4H-SiC, complex of Si-site Be and C-site B / r2SCAN (remark: B_C–Be_Si can rearrange into a lower defect) / metastable (+/0) level relative to the valence band maximum: -0.14 eV / metastable (0/-) level relative to the valence band maximum: 0.21 eV